Computed values

[r2SCAN+SOC] SrSi(AsO4)2 [C2/m], holes: thermopower S with 1e+18 carriers/cm³ at 900 K = 786 μV/K, thermopower S with 1e+19 carriers/cm³ at 900 K = 587 μV/K, thermopower S with 1e+20 carriers/cm³ at 900 K = 389 μV/K, thermopower S with 1e+21 carriers/cm³ at 900 K = 192 μV/K
[r2SCAN+SOC] NaNbO3 [R3c], hole transport: thermopower S with 1e+18 carriers/cm³ at 900 K = 900 μV/K, thermopower S with 1e+19 carriers/cm³ at 900 K = 702 μV/K, thermopower S with 1e+20 carriers/cm³ at 900 K = 503 μV/K, thermopower S with 1e+21 carriers/cm³ at 900 K = 304 μV/K
[HSE06+SOC] L21 Ru2VGa, electrons as charge carriers: thermopower S with 1e+18 carriers/cm³ at 900 K = 14 μV/K, thermopower S with 1e+19 carriers/cm³ at 900 K = 5 μV/K, thermopower S with 1e+20 carriers/cm³ at 900 K = -72 μV/K, thermopower S with 1e+21 carriers/cm³ at 900 K = -100 μV/K
[r2SCAN+SOC] TaP [I4_1md], hole transport (remark: The undoped crystal's own electrons and holes change the coefficient by 10 μV/K or more up to 10²⁰ per cm³ at 300 K, up to 10²⁰ at 600 K and up to 10²¹ at 900 K, and the second set's often at heavier doping and lower temperature too. Those values, of which some even have their sign reversed, hang on the overlap, and on giving electrons and holes the same relaxation time. r2SCAN can close a real gap. HSE06 gives these bands no gap): thermopower S with 1e+18 carriers/cm³ at 900 K = -22 μV/K, thermopower S with 1e+19 carriers/cm³ at 900 K = -19 μV/K, thermopower S with 1e+20 carriers/cm³ at 900 K = 4 μV/K, thermopower S with 1e+21 carriers/cm³ at 900 K = 72 μV/K
[HSE06+SOC] Y2(CN2)3 [R-3c], electrons as charge carriers: thermopower S with 1e+18 carriers/cm³ at 900 K = -797 μV/K, thermopower S with 1e+19 carriers/cm³ at 900 K = -599 μV/K, thermopower S with 1e+20 carriers/cm³ at 900 K = -401 μV/K, thermopower S with 1e+21 carriers/cm³ at 900 K = -205 μV/K
[r2SCAN+SOC] double perovskite Sr2AlNbO6, hole transport: thermopower S with 1e+18 carriers/cm³ at 900 K = 841 μV/K, thermopower S with 1e+19 carriers/cm³ at 900 K = 642 μV/K, thermopower S with 1e+20 carriers/cm³ at 900 K = 444 μV/K, thermopower S with 1e+21 carriers/cm³ at 900 K = 248 μV/K
[r2SCAN+SOC] cubic antiperovskite Sr3BiN, hole transport (remark: The undoped crystal's own electrons and holes change the coefficient by 10 μV/K or more up to 10¹⁸ per cm³ at 600 K and up to 10¹⁹ at 900 K, and the second set's often at heavier doping and lower temperature too. Those values hang on the gap, and on giving electrons and holes the same relaxation time. r2SCAN usually makes a gap too narrow. HSE06 gives these bands a gap of 0.58 eV): thermopower S with 1e+18 carriers/cm³ at 900 K = 43 μV/K, thermopower S with 1e+19 carriers/cm³ at 900 K = 228 μV/K, thermopower S with 1e+20 carriers/cm³ at 900 K = 152 μV/K, thermopower S with 1e+21 carriers/cm³ at 900 K = 87 μV/K
[HSE06+SOC] anorthite (CaAl2Si2O8) [P-1], electrons: thermopower S with 1e+18 carriers/cm³ at 900 K = -540 μV/K, thermopower S with 1e+19 carriers/cm³ at 900 K = -343 μV/K, thermopower S with 1e+20 carriers/cm³ at 900 K = -161 μV/K
[r2SCAN+SOC] Na3TlO2 [Pnma], electrons as charge carriers: thermopower S with 1e+18 carriers/cm³ at 900 K = -662 μV/K, thermopower S with 1e+19 carriers/cm³ at 900 K = -464 μV/K, thermopower S with 1e+20 carriers/cm³ at 900 K = -268 μV/K, thermopower S with 1e+21 carriers/cm³ at 900 K = -95 μV/K
[r2SCAN+SOC] SmAsO4 [I41/amd], holes: thermopower S with 1e+18 carriers/cm³ at 900 K = 877 μV/K, thermopower S with 1e+19 carriers/cm³ at 900 K = 678 μV/K, thermopower S with 1e+20 carriers/cm³ at 900 K = 480 μV/K, thermopower S with 1e+21 carriers/cm³ at 900 K = 282 μV/K
[HSE06+SOC] LaGaOS2 [Pbcm], hole transport: thermopower S with 1e+18 carriers/cm³ at 900 K = 718 μV/K, thermopower S with 1e+19 carriers/cm³ at 900 K = 519 μV/K, thermopower S with 1e+20 carriers/cm³ at 900 K = 321 μV/K, thermopower S with 1e+21 carriers/cm³ at 900 K = 129 μV/K
[r2SCAN+SOC] In5As3S3 [Pmm2], electrons as charge carriers (remark: The undoped crystal's own electrons and holes change the coefficient by 10 μV/K or more up to 10¹⁸ per cm³ at 900 K, and the second set's often at heavier doping and lower temperature too. Those values hang on the gap, and on giving electrons and holes the same relaxation time. r2SCAN usually makes a gap too narrow. HSE06 gives these bands a gap of 0.98 eV): thermopower S with 1e+18 carriers/cm³ at 900 K = -330 μV/K, thermopower S with 1e+19 carriers/cm³ at 900 K = -188 μV/K, thermopower S with 1e+20 carriers/cm³ at 900 K = -71 μV/K
[HSE06+SOC] LaSiP3 [P2_1/c], electrons as charge carriers: thermopower S with 1e+18 carriers/cm³ at 900 K = -623 μV/K, thermopower S with 1e+19 carriers/cm³ at 900 K = -432 μV/K, thermopower S with 1e+20 carriers/cm³ at 900 K = -255 μV/K, thermopower S with 1e+21 carriers/cm³ at 900 K = -128 μV/K
[HSE06+SOC] HfTi2N4 [Cmcm], electrons as charge carriers: thermopower S with 1e+18 carriers/cm³ at 900 K = -12 μV/K, thermopower S with 1e+19 carriers/cm³ at 900 K = -15 μV/K, thermopower S with 1e+20 carriers/cm³ at 900 K = -43 μV/K, thermopower S with 1e+21 carriers/cm³ at 900 K = -51 μV/K
[HSE06+SOC] AlPS4 [P-42c], hole transport: thermopower S with 1e+18 carriers/cm³ at 900 K = 739 μV/K, thermopower S with 1e+19 carriers/cm³ at 900 K = 541 μV/K, thermopower S with 1e+20 carriers/cm³ at 900 K = 345 μV/K, thermopower S with 1e+21 carriers/cm³ at 900 K = 159 μV/K
[HSE06+SOC] PbTaF7 [P2_1/m], hole transport: thermopower S with 1e+18 carriers/cm³ at 900 K = 778 μV/K, thermopower S with 1e+19 carriers/cm³ at 900 K = 580 μV/K, thermopower S with 1e+20 carriers/cm³ at 900 K = 381 μV/K, thermopower S with 1e+21 carriers/cm³ at 900 K = 184 μV/K
[HSE06+SOC] MgZn2O3 [Cc], hole transport: thermopower S with 1e+18 carriers/cm³ at 900 K = 840 μV/K, thermopower S with 1e+19 carriers/cm³ at 900 K = 642 μV/K, thermopower S with 1e+20 carriers/cm³ at 900 K = 444 μV/K, thermopower S with 1e+21 carriers/cm³ at 900 K = 249 μV/K
[r2SCAN+SOC] LiP [P21/c], holes (remark: The undoped crystal's own electrons and holes change the coefficient by 10 μV/K or more up to 10¹⁸ per cm³ at 900 K, and the second set's often at heavier doping and lower temperature too. Those values hang on the gap, and on giving electrons and holes the same relaxation time. r2SCAN usually makes a gap too narrow. HSE06 gives these bands a gap of 1.49 eV): thermopower S with 1e+18 carriers/cm³ at 900 K = 668 μV/K, thermopower S with 1e+19 carriers/cm³ at 900 K = 502 μV/K, thermopower S with 1e+20 carriers/cm³ at 900 K = 306 μV/K, thermopower S with 1e+21 carriers/cm³ at 900 K = 126 μV/K
[r2SCAN+SOC] MgTiN2 [Pnma], electrons as charge carriers (remark: The undoped crystal's own electrons and holes change the coefficient by 10 μV/K or more up to 10¹⁸ per cm³ at 900 K, and the second set's often at heavier doping and lower temperature too. Those values hang on the gap, and on giving electrons and holes the same relaxation time. r2SCAN usually makes a gap too narrow. HSE06 gives these bands a gap of 1.65 eV): thermopower S with 1e+18 carriers/cm³ at 900 K = -524 μV/K, thermopower S with 1e+19 carriers/cm³ at 900 K = -447 μV/K, thermopower S with 1e+20 carriers/cm³ at 900 K = -255 μV/K, thermopower S with 1e+21 carriers/cm³ at 900 K = -97 μV/K
[HSE06+SOC] BaGe2As2 [P4_2mc], hole transport: thermopower S with 1e+18 carriers/cm³ at 900 K = 282 μV/K, thermopower S with 1e+19 carriers/cm³ at 900 K = 282 μV/K, thermopower S with 1e+20 carriers/cm³ at 900 K = 123 μV/K
[HSE06+SOC] hexagonal LaBr3, hole transport: thermopower S with 1e+18 carriers/cm³ at 900 K = 750 μV/K, thermopower S with 1e+19 carriers/cm³ at 900 K = 552 μV/K, thermopower S with 1e+20 carriers/cm³ at 900 K = 354 μV/K, thermopower S with 1e+21 carriers/cm³ at 900 K = 165 μV/K
[HSE06+SOC] BaSrHfSnO6 [F-43m], hole transport: thermopower S with 1e+18 carriers/cm³ at 900 K = 838 μV/K, thermopower S with 1e+19 carriers/cm³ at 900 K = 639 μV/K, thermopower S with 1e+20 carriers/cm³ at 900 K = 441 μV/K, thermopower S with 1e+21 carriers/cm³ at 900 K = 243 μV/K
[r2SCAN+SOC] BaCaTa2O7 [Immm], electrons: thermopower S with 1e+18 carriers/cm³ at 900 K = -634 μV/K, thermopower S with 1e+19 carriers/cm³ at 900 K = -436 μV/K, thermopower S with 1e+20 carriers/cm³ at 900 K = -242 μV/K, thermopower S with 1e+21 carriers/cm³ at 900 K = -69 μV/K
[HSE06+SOC] Cs2ZrCl6 [Fm-3m], holes: thermopower S with 1e+18 carriers/cm³ at 900 K = 842 μV/K, thermopower S with 1e+19 carriers/cm³ at 900 K = 644 μV/K, thermopower S with 1e+20 carriers/cm³ at 900 K = 445 μV/K, thermopower S with 1e+21 carriers/cm³ at 900 K = 248 μV/K
[HSE06+SOC] NaMgAs [P4/nmm], hole transport: thermopower S with 1e+18 carriers/cm³ at 900 K = 733 μV/K, thermopower S with 1e+19 carriers/cm³ at 900 K = 535 μV/K, thermopower S with 1e+20 carriers/cm³ at 900 K = 339 μV/K, thermopower S with 1e+21 carriers/cm³ at 900 K = 156 μV/K
[r2SCAN+SOC] C7H7CaNO6 [C2/c], electrons as charge carriers (remark: The electrons are so heavy that they may hop rather than move in bands, which the calculation assumes): thermopower S with 1e+18 carriers/cm³ at 900 K = -797 μV/K, thermopower S with 1e+19 carriers/cm³ at 900 K = -599 μV/K, thermopower S with 1e+20 carriers/cm³ at 900 K = -400 μV/K, thermopower S with 1e+21 carriers/cm³ at 900 K = -200 μV/K
[HSE06+SOC] AgScMo2O8 [P-3m1], hole transport (remark: The holes are so heavy that they may hop rather than move in bands, which the calculation assumes): thermopower S with 1e+18 carriers/cm³ at 900 K = 858 μV/K, thermopower S with 1e+19 carriers/cm³ at 900 K = 660 μV/K, thermopower S with 1e+20 carriers/cm³ at 900 K = 461 μV/K, thermopower S with 1e+21 carriers/cm³ at 900 K = 260 μV/K
[HSE06+SOC] Ca2MgBiN [P4/mmm], electrons: thermopower S with 1e+18 carriers/cm³ at 900 K = 4 μV/K, thermopower S with 1e+19 carriers/cm³ at 900 K = -6 μV/K, thermopower S with 1e+20 carriers/cm³ at 900 K = -71 μV/K
[HSE06+SOC] Bi2O2(SO3) [P1], holes: thermopower S with 1e+18 carriers/cm³ at 900 K = 668 μV/K, thermopower S with 1e+19 carriers/cm³ at 900 K = 470 μV/K, thermopower S with 1e+20 carriers/cm³ at 900 K = 277 μV/K, thermopower S with 1e+21 carriers/cm³ at 900 K = 116 μV/K
[HSE06+SOC] CaSnSiO5 [C2/c], holes: thermopower S with 1e+18 carriers/cm³ at 900 K = 783 μV/K, thermopower S with 1e+19 carriers/cm³ at 900 K = 584 μV/K, thermopower S with 1e+20 carriers/cm³ at 900 K = 386 μV/K, thermopower S with 1e+21 carriers/cm³ at 900 K = 186 μV/K
[r2SCAN+SOC] NaC3H2O3N3·H2O [P-1], hole transport (remark: The holes are so heavy that they may hop rather than move in bands, which the calculation assumes): thermopower S with 1e+18 carriers/cm³ at 900 K = 869 μV/K, thermopower S with 1e+19 carriers/cm³ at 900 K = 671 μV/K, thermopower S with 1e+20 carriers/cm³ at 900 K = 472 μV/K, thermopower S with 1e+21 carriers/cm³ at 900 K = 274 μV/K
[r2SCAN+SOC] Ba2PN3 [P-1], electrons as charge carriers: thermopower S with 1e+18 carriers/cm³ at 900 K = -700 μV/K, thermopower S with 1e+19 carriers/cm³ at 900 K = -502 μV/K, thermopower S with 1e+20 carriers/cm³ at 900 K = -308 μV/K, thermopower S with 1e+21 carriers/cm³ at 900 K = -137 μV/K